Calculated properties

| Formula | Symmetry | System | Theory | Remark | E_f [eV per atom] | observed |
|---|---|---|---|---|---|---|
| Cs2CeI6 | Fm-3m, cubic | - | MS-B86bl | - | -1.4 | - |
| NiGeS3 | P-31m | - | hybrid DFT (HSE06) | doubtful: it includes the strain energy of another functional's geometry | -0.3 | - |
| Ni10AlGaAs2 | I4/mmm, tetragonal | - | hybrid DFT (HSE06) | - | -0.4 | - |
| Ag2UO4 | Cmmm, orthorhombic | - | r2SCAN+D4 | doubtful: it includes the strain energy of another functional's geometry | -1.8 | - |
| PbTaO3 | Pm-3m, cubic | - | SevenNet-0 (machine-learned potential) | - | -2.1 | - |
| RuTeCl | P-1, triclinic | P-1 atomic arrangement with 62% mixed pairs | N12 | doubtful: it includes the strain energy of another functional's geometry | -0.2 | - |
| Pd4Ni4Si3Ge | I4mm | - | DFT (r2SCAN) | - | -0.6 | - |
| CoAg5Al | I4mm, tetragonal | - | DFT-PBEsol | - | 0.1 | - |
| RhPdAs | P4/nmm, tetragonal | - | DFT (r2SCAN) | - | -0.5 | - |
| Sr2Cd2As3 | C2/m, monoclinic | - | DFT-PBEsol | - | -0.8 | - |
| Hf2NbGe2 | P4/mbm, tetragonal | - | DFT-PBEsol | - | -0.8 | - |
| GaBP2 | P-4m2 | - | DFT (r2SCAN) | - | -0.3 | - |
| PtGe4S2Te3 | Cm, monoclinic | - | SevenNet-l3i5 (machine-learned potential) | - | -0.1 | - |
| MgCd3Hf4N8 | C2 | - | DFT-PBEsol | - | -1.0 | - |
| dialuminum tritelluride | I4_1md, tetragonal | - | vdW-DF2 | - | -0.6 | Al2Te3 (phase not stated): formation enthalpy = -78 kcal/mol, or -0.676 eV/atom (298 K, combustion microbomb calorimetry) |
| silicon monoselenide | P6_3mc, hexagonal | - | BEEF-vdW | - | 0.3 | - |